crystal  space group  functional  ρλ product along the least favorable axis [×10⁻¹⁶ Ω m²]  transport spin polarization [%]
MnPdAuZn  I$\bar{4}$m2  DFT-r2SCAN  14.1  63